Simulation summary

r2SCAN predicts that Heusler Co2MnSb in Fm-3m, No. 225 has an E_form of -0.17 eV atom⁻¹.